Computed values

formula, system, functional, remark, result
OH-terminated amorphous InGaZnO4 (6.9 OH nm⁻²), "C atom (bonded to 3 H and C; one of 3 alike) of intact adsorbed GaEt3, adsorbed at a surface density of 0.86 × 10¹⁴ per cm²", r2SCAN on r2SCAN+rVV10 geometries, "one small patch, and a learned potential made the glass; the surface is metastable, as it has a lower form", "Bader charge of C (ground state) 0.01 e; Bader charge of C (with the core hole, counting its charge) -1.09 e; adsorbate's gain of Bader electrons with the core hole (which overstates the charge transfer) 0.08; range of the initial-state C 1s shifts over the like atoms (highest less lowest) 0.11 eV"
"ZrO2(-111) (monoclinic, hydroxylated, bridging OH at 4.5 nm⁻²)", "C atom (in C11H24HfN3; bonded to H, 2 C and Hf; one of 5 alike) of reacted HfCp(NMe2)3 (turned into C11H24HfN3 (with H from the slab, on O)), adsorbed at a surface density of 0.75 × 10¹⁴ per cm²", r2SCAN on r2SCAN+rVV10 geometries, other products may be lower, "Bader charge of C (ground state) -0.12 e; Bader charge of C (with the core hole, counting its charge) -1.28 e; adsorbate's gain of Bader electrons with the core hole (which overstates the charge transfer) 0.11; range of the initial-state C 1s shifts over the like atoms (highest less lowest) 0.07 eV"
Mo(110) (clean surface), "C atom (in C4H12NSi; bonded to 3 H and N; one of 2 alike) of reacted SiMe3(NMe2) (split into C4H12NSi (on Mo) and CH3 (on Mo)), adsorbed at a surface density of 0.89 × 10¹⁴ per cm²", r2SCAN on r2SCAN+rVV10 geometries, other products may be lower, "Bader charge of C (ground state) 0.28 e; Bader charge of C (with the core hole, counting its charge) -0.81 e; adsorbate's gain of Bader electrons with the core hole (which overstates the charge transfer) 0.54; range of the initial-state C 1s shifts over the like atoms (highest less lowest) 0.24 eV"
Cu(111) (clean surface), "C atom (in C8H8O2Ru; bonded to 2 H and 2 C; one of 2 alike) of reacted tricarbonyl(1,3-cyclohexadiene)ruthenium (split into C8H8O2Ru (on Cu) and CO (on Cu)), adsorbed at a surface density of 1.14 × 10¹⁴ per cm²", r2SCAN on r2SCAN+rVV10 geometries, other products may be lower, Bader charge of C (ground state) 0.03 e
monoclinic HfO2(-111) fluorinated to 18.3 F atoms/nm², "C atom (in CH3; bonded to 3 H, and to Hf of the surface) of reacted InMe3 (split into C2H6In (on F) and CH3 (on Hf)), adsorbed at a surface density of 0.76 × 10¹⁴ per cm²", r2SCAN on r2SCAN+rVV10 geometries, "the surface is metastable, as it has a lower form; other products may be lower", "Bader charge of C (ground state) -0.51 e; Bader charge of C (with the core hole, counting its charge) -1.27 e; adsorbate's gain of Bader electrons with the core hole (which overstates the charge transfer) 0.31"
(101) face of alpha-cristobalite SiO2 with 2.4 O-bound trimethylsilyl groups and 2.4 OH groups per square nanometre, "surface C atom (bonded to 3 H, and to F of the adsorbate; 1.5 Å above the adsorbate-free surface's top heavy atom) beside reacted ClF3 (split into CH3Cl (with CH3 from the slab, with no bond to the surface), CH3F (with CH3 from the slab, with no bond to the surface) and 2 × F (on Si)), adsorbed at a surface density of 0.61 × 10¹⁴ per cm²", r2SCAN on r2SCAN+rVV10 geometries, one of several forms of this termination; other products may be lower, "Bader charge of C (ground state) 0.52 e; Bader charge of C (with the core hole, counting its charge) -0.47 e"
OH-terminated amorphous Al2O3 (7.2 OH nm⁻²), "C atom (bonded to H, 2 C and Hf; one of 10 alike) of intact adsorbed HfCp2Cl2, adsorbed at a surface density of 0.90 × 10¹⁴ per cm²", r2SCAN on r2SCAN+rVV10 geometries, "one small patch, and a learned potential made the glass; the surface is metastable, as it has a lower form", "Bader charge of C (ground state) -0.20 e; Bader charge of C (with the core hole, counting its charge) -1.27 e; adsorbate's gain of Bader electrons with the core hole (which overstates the charge transfer) 0.09; range of the initial-state C 1s shifts over the like atoms (highest less lowest) 0.19 eV"
clean TiN(100) slab, "C atom (bonded to 3 H and N; one of 6 alike) of intact adsorbed HfCp(NMe2)3, adsorbed at a surface density of 0.86 × 10¹⁴ per cm²", r2SCAN on r2SCAN+rVV10 geometries, the hole is probably overscreened in this small cell, "Bader charge of C (with the core hole, counting its charge) -0.78 e; adsorbate's gain of Bader electrons with the core hole (which overstates the charge transfer) 0.67"